Simulation summary

Compound & Space group & System & Method & Remark & Principal ¹¹B hyperfine value (smallest in size) [MHz] & Principal ¹¹B hyperfine value (middle in size) [MHz] & Principal ¹¹B hyperfine value (largest in size) [MHz] & Core-polarization part of the isotropic ¹¹B hyperfine coupling [MHz] \\
\hline
4H-SiC & No. 186 & carbon–boron defect pair ($\mathrm{C_{i}}$–$\mathrm{B_{C}}$), 4H polytype, charge 0, spin 1/2, on the quasi-cubic site of C, about Cs symmetry, nucleus: B with 1 C at 1.39 Å and 2 Si at 1.87 to 1.90 Å, part of the defect, 1.39 Å from the atom with the most spin & HSE06 hybrid DFT & this charge is never the stable one; in a test radical the isotropic part was over 25% off the all-electron value & -5.82 & -24.6 & -31.4 & -7.59 \\
beta-Si3N4 & P63/m & B on Si's site next to P on Si's site, charge +1, spin 1/2, about C1 symmetry, nucleus: B with 4 N at 1.56 to 1.71 Å, part of the defect, 1.71 Å from the atom with the most spin & HSE06 hybrid DFT & in a test radical the isotropic part was over 25% off the all-electron value & -11.1 & -16.0 & -16.8 & 1.63 \\
Si & - & carbon–boron defect pair ($\mathrm{C_{i}}$–$\mathrm{B_{Si}}$), charge 0, spin 1/2, about C2v symmetry, nucleus: B with 1 C at 1.47 Å and 2 Si at 2.04 Å, part of the defect, 1.47 Å from the atom with the most spin & HSE06 hybrid DFT & in a test radical the isotropic part was over 25% off the all-electron value & -26.7 & -29.7 & -33.4 & 1.77 \\
monoclinic HfO$_2$ & - & boron interstitial defect ($\mathrm{B_{i}}$), charge -2, spin 1/2, about C1 symmetry, nucleus: B with 1 O at 1.48 Å and 5 Hf at 2.26 to 2.83 Å, part of the defect and with the most spin & HSE06 hybrid DFT & this charge is never the stable one; in a test radical the isotropic part was over 25% off the all-electron value & -2.82 & -6.33 & 77.8 & -35.4 \\
BN & No. 216 & nitrogen self-interstitial ($\mathrm{N_{i}}$), charge +1, spin 1, about D2d symmetry, nucleus: B with 4 N at 1.56 to 1.59 Å, 3.85 Å from the atom with the most spin, mean of 4 alike & HSE06 hybrid DFT & in a test radical the isotropic part was over 25% off the all-electron value & 0.35 & -0.60 & -0.66 & 0.00 \\